Computed values

We ran GGA-PBEsol on orthorhombic copper vanadium selenide in No. 44 and found that its formation enthalpy is -0.32 eV atom⁻¹.

We ran HSE on monoclinic Ba$_2$Cu$_2$Cd$_2$Te$_5$ in No. 12 and found that its formation enthalpy is -0.98 eV atom⁻¹.

We ran r²SCAN on monoclinic HfTiW$_2$C$_3$ in No. 8 and found that its formation enthalpy is -0.62 eV atom⁻¹.

When Ag2SnTiTe4 in Fmm2 is calculated with vdW-DF2, the formation enthalpy is -0.27 eV atom⁻¹.

We ran r2SCAN+SOC on orthorhombic Ti$_3$MoAl$_2$ in No. 65 and found that its formation enthalpy is -0.42 eV atom⁻¹.

When tetragonal CaTiPt$_6$ in No. 123 is calculated with PET-MAD-S 1.6 (machine-learned potential), the formation enthalpy is -0.83 eV atom⁻¹.

When tetragonal BaAuZn$_2$Si in No. 107 is calculated with MACE-MPA-0 (machine-learned potential), the formation enthalpy is -0.41 eV atom⁻¹.

When TiSe2 in R-3m is calculated with RPA@r2SCAN, the formation enthalpy is -1.20 eV atom⁻¹.

We ran HSE06+D3(BJ) on monoclinic NbMo$_3$S$_7$Se in No. 8 (remark: doubtful: it includes the strain energy of another functional's geometry) and found that its formation enthalpy is -1.06 eV atom⁻¹.

We ran GGA-PBEsol on Mn2NiAu3 in Cmmm and found that its formation enthalpy is 0.01 eV atom⁻¹.

When hexagonal ZrAuSn in No. 187 is calculated with SCAN+rVV10 (remark: doubtful: it includes the strain energy of another functional's geometry), the formation enthalpy is -0.63 eV atom⁻¹.

When tetragonal Ti$_2$Fe$_2$Rh$_2$AlGa in No. 115 is calculated with LDA (remark: doubtful: it includes the strain energy of another functional's geometry), the formation enthalpy is -0.76 eV atom⁻¹.